Task: estimate the PBEsol result for a (100) slab of TaIrO₄ (tantalum iridium oxide) (C2/m) (11.9 Å film).
Answer: electron affinity 5.6 eV

Q: What does MACE-MPA-0 (machine-learned potential) give for Hg₄Ag₄Pd intermetallic (I4/mmm)?
A: The elastic Debye temperature is 123.4 K.

Q: What does HSE06 give for a neutral U vacancy defect in Cs₂U₂O₇ (cesium uranium oxide) (C2/m) (33-atom cell) (remark: doubtful: a hybrid seldom loses a moment, so this one has probably kept a false state from its start)?
A: The theoretical widest gap near the Fermi level is 2.360 eV, the theoretical gap between filled and empty levels is 0.380 eV, the net spin moment of the cell is 0.000 μB and the largest spin moment on one atom is 0.391 μB.

Q: What does HSE06 give for a (010) slab of Mn₂Ag₂AlS₆ (manganese silver aluminum sulfide) (C2/m) (15.2 Å film)?
A: The work function is 5.6 eV.

Task: estimate the PBEsol result for an Ag dopant on a Mg site in MgCd₂ZnTe₄ (magnesium cadmium zinc telluride) (P1) (1 in 4).
Answer: theoretical widest gap near the Fermi level 1.004 eV and theoretical gap between filled and empty levels 0.000 eV

Q: What does BEEF-vdW give for the (100) surface of Ni7As2Te (I4/mmm) (7.6 Å film)?
A: The density of states within about 0.2 eV of the Fermi level is 0.768 states/eV per atom.

Q: What does r2SCAN give for an Y dopant on an Ir site in D019 MoIr₃ (1 in 18)?
A: The substitution energy is 1.7 eV.

Task: estimate the PBEsol result for a neutral Sn-on-Al antisite defect (4-fold site) in Ba₃Sr₂Al₅Sn intermetallic (P6̄m2) (33-atom cell, from the pure elements).
Answer: formation energy -0.5 eV

Task: estimate the PBEsol result for Ti₃Ir₂CoInGaAl (Pm).
Answer: density 9.884 g/cm³, mean distance to the nearest neighbour 2.520 Å, lattice constant a 7.191 Å, lattice constant b 2.966 Å, lattice constant c 7.222 Å and β of the conventional cell 119.4 °

Q: What does HSE06 give for a (001) surface slab of CaCrO₃ (calcium chromium oxide) (about 8 Å thick, with Se for the outermost O)?
A: The largest spin moment on one atom is 2.487 μB.

Q: What does r2SCAN give for Zr₈C₃N₂ (C2/m)?
A: The formation energy is -1.2 eV per atom.

Q: What does PBEsol give for FePtPdNi intermetallic (I4̄m2)?
A: The longitudinal speed of sound in a polycrystal is 5.153 km/s, the transverse speed of sound in a polycrystal is 2.696 km/s and the elastic Debye temperature is 381.7 K.